First-principles data

| Formula | Space group | Functional | Result |
|---|---|---|---|
| hexagonal Ta2P3 | P-6m2 | DFT-HSE06 | computed band-gap energy 0.00 eV |
| cubic GaCo2Zn | Fm-3m | rev-vdW-DF2 | lowest optical-branch frequency at the BZ center (negative for an imaginary mode) 224.0 cm-1 |